r²SCAN run on alpha-quartz SiO2 (#154), F incorporated on the O sublattice adjacent to As incorporated on the Si sublattice, charge 0, C1 symmetry, atom: the defect's F, with 1 Si as neighbours finished: Einstein frequency along the stiffest axis (all other atoms fixed) = 732 1/cm, Einstein-oscillator wavenumber ν̃_E for one atom vibrating along its second-stiffest axis in an otherwise rigid lattice = 241 1/cm, single-atom vibrational frequency in the softest direction with all other atoms frozen = 224 1/cm
r²SCAN run on diamond cubic Si (Fd-3m), interstitial B, charge -1, C1 but nearly Cs symmetry, atom: the defect's B, with 4 Si as neighbours finished: Einstein frequency along the stiffest axis (all other atoms fixed) = 754 1/cm, Einstein-oscillator wavenumber ν̃_E for one atom vibrating along its second-stiffest axis in an otherwise rigid lattice = 506 1/cm, single-atom vibrational frequency in the softest direction with all other atoms frozen = 425 1/cm
HSE06 at r²SCAN's lattice run on monoclinic HfO2 (#14), interstitial Cu atom adjacent to C incorporated on the O sublattice, charge 0, at a 4-fold site of O, C1 symmetry, atom: the defect's C, with 1 Cu, 4 Hf and 4 O as neighbours finished: Einstein frequency along the stiffest axis (all other atoms fixed) = 757 1/cm
r²SCAN run on 4H-SiC, Cl incorporated on the C sublattice adjacent to B incorporated on the Si sublattice, 4H polytype, charge 0, C1 symmetry, atom: the defect's B, with 3 C as neighbours finished: Einstein frequency along the stiffest axis (all other atoms fixed) = 747 1/cm, Einstein-oscillator wavenumber ν̃_E for one atom vibrating along its second-stiffest axis in an otherwise rigid lattice = 725 1/cm, single-atom vibrational frequency in the softest direction with all other atoms frozen = 544 1/cm
r²SCAN run on alpha-Al2O3 (R-3c), Si on Al's site, charge -1, C3 symmetry, atom: the defect's Si, with 3 O as neighbours finished: Einstein frequency along the stiffest axis (all other atoms fixed) = 560 1/cm, Einstein-oscillator wavenumber ν̃_E for one atom vibrating along its second-stiffest axis in an otherwise rigid lattice = 560 1/cm, single-atom vibrational frequency in the softest direction with all other atoms frozen = 495 1/cm
r²SCAN run on beta-Si3N4 (P63/m), P on N's site, charge +2, C3 symmetry, atom: the defect's P, with 1 N and 3 Si as neighbours finished: Einstein frequency along the stiffest axis (all other atoms fixed) = 508 1/cm, Einstein-oscillator wavenumber ν̃_E for one atom vibrating along its second-stiffest axis in an otherwise rigid lattice = 507 1/cm, single-atom vibrational frequency in the softest direction with all other atoms frozen = 388 1/cm